1. Co₄Ni₂Pd₃ in C2/m: r2SCAN magnetization M 1.1 μ_B/atom
2. Pd₆SiBi₂ in Immm: r2SCAN worst-axis ρ0λ 26.1 ×10⁻¹⁶ Ω m²
3. RbNaCd₂Sb₂ in P3̄m1: r2SCAN+rVV10 Rb 4p electron count per atom (filled states) 6.0, occupied Rb 4p band center relative to the valence band maximum -11.80 eV, Cd 4d electron count per atom (filled states) 10, occupied Cd 4d band center relative to the valence band maximum -9.08 eV, Sb 5s electron count per atom (filled states) 1.8, occupied Sb 5s band center relative to the valence band maximum -8.96 eV
4. Ir2InSi2 in I4/mmm: r2SCAN real relative permittivity (n² − k²) at 633 nm 0.58, absorptive part ε2 of the complex permittivity for 633 nm light 10